{"compound": "PtNi2IrGe2Si2", "space_group": "No. 6", "method": "PET-OMat-S (machine-learned potential)", "Voigt–Reuss–Hill shear modulus [GPa]": 67.79, "Young's modulus (Voigt–Reuss–Hill average) [GPa]": 178.2, "Poisson's ratio (Hill)": 0.314, "longitudinal sound speed in the polycrystalline material [km s⁻¹]": 4.941, "transverse elastic wave velocity in the polycrystal [km s⁻¹]": 2.573, "Debye temperature derived from elastic moduli [K]": 353.0}
{"compound": "La2ZrTiO7", "space_group": "No. 36", "method": "DFT (PBEsol)", "maximum first-shell Ti–neighbour separation r_max [Å]": 2.223}
{"compound": "CoNi3Si8", "space_group": "No. 65", "system": "uniaxially strained by +2% along [001], zero transverse strain", "method": "CHGNet 0.3.0 (machine-learned potential)", "E(ε) − E(0) [meV atom⁻¹]": 2.251, "uniaxial normal stress (compression negative) [GPa]": 2.690}
{"compound": "Y2GeSiO7", "space_group": "No. 8", "method": "DFT (PBE)", "mean bond length between the Y site and its 6 nearest neighbours [Å]": 2.287}